Simulation summary

1. 3C-GaP, interstitial Mo: DFT-HSE06 (remark: a lower state may be missing; this method missed its lab check) highest stable defect charge state 2 e, lowest stable defect charge state 0.00 e
2. Ag adsorbed on free-standing single-layer 2H-MoSe2: dielectric-dependent range-separated hybrid r²SCAN most positive thermodynamically stable charge 1 e, lowest thermodynamically stable charge state -1 e
3. wurtzite CdS, As substituting for Cd: r²SCAN+rVV10 with HSE06 band edges (remark: a charge may not be stable) highest stable defect charge state 3 e
4. α-TeO2, Cr substituting for Te: DFT-HSE06 (remark: this method missed its lab check) highest stable defect charge state 2 e, lowest stable defect charge state -2 e
5. α-Si3N4 in P31c, Gd on Si's site, on the 6c site with 4 N neighbours at a mean 1.74 Å: DFT-HSE06 (remark: not checked against measurements) highest stable defect charge state 1 e, lowest stable defect charge state -1 e
6. ordered GeSe0.75S0.25 in P-1, triclinic, Cl substituting for Se, an ordered alloy, on the 2i site with 3 Ge neighbours at a mean 2.56 Å: r²SCAN+rVV10 with HSE06 band edges (remark: this method missed its lab check) highest stable defect charge state 1 e, lowest stable defect charge state -1 e
7. zinc blende Ge0.5Si0.5 in F-43m, cubic, interstitial W: r²SCAN with HSE06 band edges (remark: a lower state may be missing) highest stable defect charge state 1 e, lowest stable defect charge state 0.00 e
8. cubic BAs in F-43m, Zn on B's site: r²SCAN with HSE06 band edges (remark: this method missed its lab check) highest stable defect charge state 0.00 e, lowest stable defect charge state -1 e
9. B-Nb2O5 in C2/c, monoclinic, Gd substituting for Nb: DFT-HSE06 (remark: a further charge may be stable) highest stable defect charge state 0.00 e, lowest stable defect charge state -2 e
10. HfSiO4 in I41/amd, Ru on Hf's site: r²SCAN with HSE06 band edges highest stable defect charge state 2 e, lowest stable defect charge state -4 e
11. rhombohedral BaTiO3 in R3m, rhombohedral, B substituting for O: DD-RSH-CAM (remark: a further charge may be stable) highest stable defect charge state 5 e
12. 4H-SiC, Ni substituting for C, on the 2a site with 4 Si neighbours at a mean 1.89 Å: r²SCAN with HSE06 band edges (remark: this method missed its lab check) highest stable defect charge state 2 e, lowest stable defect charge state -1 e
13. ferroelectric LiNbO3 in R3c, rhombohedral, As substituting for O: r²SCAN with HSE06 band edges (remark: a further charge may be stable; this method missed its lab check) highest stable defect charge state 3 e, lowest stable defect charge state -1 e
14. C-type Sc2O3, C substituting for Sc, on the 24d site with 6 O neighbours at a mean 2.12 Å: DFT-HSE06 (remark: this method missed its lab check) highest stable defect charge state 1 e, lowest stable defect charge state -1 e
15. YAG (Y3Al5O12) in Ia-3d, cubic, Ru substituting for Al, on the 16a site with 6 O neighbours at a mean 1.92 Å: DFT-HSE06 highest stable defect charge state 2 e, lowest stable defect charge state -1 e
16. rutile SnO2 in P42/mnm, interstitial Al: r²SCAN with HSE06 band edges (remark: a further charge may be stable; a lower state may be missing) highest stable defect charge state 3 e, lowest stable defect charge state 0.00 e
17. 2H-WSe2 in P63/mmc, hexagonal, B substituting for Se: DD-RSH-CAM highest stable defect charge state 0.00 e, lowest stable defect charge state -1 e
18. alpha-quartz GeO2 in P3121, Mo on Ge's site: DFT-HSE06 (remark: a further charge may be stable) highest stable defect charge state 2 e, lowest stable defect charge state 0.00 e
19. rhombohedral YOF in R-3m, rhombohedral, Sn substituting for Y: DFT-HSE06 (remark: this method missed its lab check) highest stable defect charge state 1 e, lowest stable defect charge state -1 e
20. 2H-MoTe2, Ge substituting for Te: DFT-HSE06 (remark: a further charge may be stable) highest stable defect charge state 0.00 e
21. 2H-MoS2, Zr substituting for Mo: r²SCAN+rVV10 with HSE06 band edges highest stable defect charge state 0.00 e, lowest stable defect charge state -2 e
22. zinc-blende GaAs in F-43m, interstitial H: DD-RSH-CAM (remark: this method missed its lab check) highest stable defect charge state 1 e, lowest stable defect charge state -1 e
23. B4 ZnO, vanadium substituting for Zn: DFT-HSE06 (remark: a further charge may be stable; this method missed its lab check) highest stable defect charge state 3 e, lowest stable defect charge state 0.00 e
24. ZnInGaO4 in R3m, interstitial Mg: DD-RSH-CAM (remark: a further charge may be stable; a lower state may be missing; this method missed its lab check) highest stable defect charge state 2 e, lowest stable defect charge state 0.00 e